1. CrNa₃O₄(100) surface (I4̄2m, tetragonal), film 12.5 angstroms in thickness: GAM (remark: doubtful: it includes the strain energy of another functional's geometry) surface energy per unit area 0.6 J m-2
2. AsCoO₆Sr(112̄0) surface (P312, trigonal), film 4.9 angstroms in thickness: GAM (remark: doubtful: it includes the strain energy of another functional's geometry) surface energy per unit area 0.4 J m-2
3. BaGaSnSb3 (P21/m), (010) surface, 4.5 Å film: DFT-PBEsol surface energy per unit area 0.3 J m-2
4. AuV(010) surface (P2₁/m, monoclinic), film 4.1 angstroms in thickness: WC surface energy per unit area 2.0 J m-2
5. C₂Ge₅Si₃(010) surface (Imm2, orthorhombic), film 3.6 angstroms in thickness: HISS (remark: doubtful: it includes the strain energy of another functional's geometry) surface energy per unit area 1.0 J m-2
6. CGe₂Si₅(010) surface (Cm, monoclinic), film 5.5 angstroms in thickness: PET-OMat-S (machine-learned potential) (remark: doubtful: the cells may differ in a second way, such as a distortion that only some of them made, so their differences needn't come from the stated change) surface energy per unit area 1.0 J m-2
7. LuO₃Y(112̄0) surface (R3c, rhombohedral), film 8.5 angstroms in thickness: SevenNet-0+D3(BJ) (machine-learned potential) surface energy per unit area 1.5 J m-2
8. Al₅Cu₂Ni₂Ru(110) surface (P4/mmm, tetragonal), film 6.3 angstroms in thickness: DFT-HSE06 (remark: doubtful: it includes the strain energy of another functional's geometry) surface energy per unit area 1.7 J m-2
9. TlInF3 (C2/m), (110) surface, 16.7 Å film: vdW-DF3-opt1 (remark: doubtful: it includes the strain energy of another functional's geometry) surface energy per unit area 0.3 J m-2
10. ZrV2 (P63/mmc), (10-10) surface, 13.4 Å film: DFT-r2SCAN surface energy per unit area 2.0 J m-2
11. CdSn₄Te₅(001) surface (I4/mmm, tetragonal), film 15.5 angstroms in thickness: DFT-PBEsol surface energy per unit area 0.2 J m-2
12. SrZn2AlSi (I4mm), (100) surface, 10.6 Å film: SG4 (remark: doubtful: it includes the strain energy of another functional's geometry) surface energy per unit area 1.0 J m-2
13. CrNi₃Pt(100) surface (C2/m, monoclinic), film 6.3 angstroms in thickness: DFT-HSE06 (remark: doubtful: it includes the strain energy of another functional's geometry) surface energy per unit area 1.9 J m-2
14. C₄Ta₃Ti(100) surface (I4/mmm, tetragonal), film 6.6 angstroms in thickness: DFT-r2SCAN surface energy per unit area 1.7 J m-2
15. FeGa₃Sc₃Sn₂(101̄0) surface (P6̄2m, hexagonal), film 18.0 angstroms in thickness: DFT-r2SCAN surface energy per unit area 1.0 J m-2
16. Au₄La(001) surface (I4/mmm, tetragonal), film 7.2 angstroms in thickness: PET-OMat-S (machine-learned potential) surface energy per unit area 0.7 J m-2
17. CdSeTe₄Zn₄(100) surface (Imm2, orthorhombic), film 4.3 angstroms in thickness: DFT-PBEsol surface energy per unit area 0.3 J m-2
18. Ag₇Cu(100) surface (Cmmm, orthorhombic), film 11.7 angstroms in thickness: EAM (force field) surface energy per unit area 1.1 J m-2
19. Mg₂ZnZr₂(101) surface (I4/mmm, tetragonal), film 9.3 angstroms in thickness: DFT-PBEsol surface energy per unit area 1.7 J m-2
20. SrZrSe3 (Pnma), (010) surface, 3.9 Å film: DFT-PBEsol surface energy per unit area 0.4 J m-2
21. FrCdI3 (C2/m), (001) surface, 12.2 Å film: PET-MAD-S 1.6 (machine-learned potential) surface energy per unit area 0.1 J m-2
22. BaYZn2Ge2 (P-3m1), (11-20) surface, 4.2 Å film: DFT-r2SCAN surface energy per unit area 1.0 J m-2
23. CuMg₂Y₂(100) surface (Ibam, orthorhombic), film 12.7 angstroms in thickness: DFT-r2SCAN surface energy per unit area 1.2 J m-2
24. TlFeS2 (C2/m), (100) surface, 15.1 Å film: DFT-PBEsol (remark: not the ground state; doubtful) surface energy per unit area 0.2 J m-2